Q: What does DD-PBE0 on HSE06 geometries give for the Ti_{Al}–Sc_{Al} pair in AlN (charge 0, spin 1/2, about Cs symmetry, nucleus: Al with 4 N at 1.88 to 1.91 Å, 3.02 Å from the atom with the most spin) (remark: the sign means little, as η is near 1)?
A: The aluminum-27 nuclear quadrupole coupling eQV_zz/h is -2.15 MHz.

Task: estimate the hybrid DFT (HSE06) result for the point defect Pd_{Al} in corundum (Al₂O₃) (charge -1, spin 1, about C3 symmetry, nucleus: Al with 6 O at 1.79 to 2.01 Å, 3.22 Å from the atom with the most spin, mean of 3 alike).
Answer: aluminum-27 nuclear quadrupole coupling eQV_zz/h -5.00 MHz, EFG asymmetry parameter η 0.59 and spin density integrated over the atom's Voronoi cell 0.001 electrons